DFT results

[Mn(C2H7NO)(H2O)4]2+ cation in aqueous media, octahedral, sextet, ligand bound by 1 alcohol OH and 1 amine N, protonated at coordinated alcohol O; ligand, in any protonation state: ethanolamine by ωB97M-V/SMD//B3LYP-D4 with no outer waters => net atomic charge of manganese from intrinsic atomic orbitals 1.46 e, intrinsic atomic orbital charge on the ethanolamine ligand 0.20 e, IAO charge per coordinated H2O (avg.) 0.09 e, intrinsic atomic orbital (IAO) charge of the most positive hydrogen 0.436 e, Nα − Nβ on Mn 4.81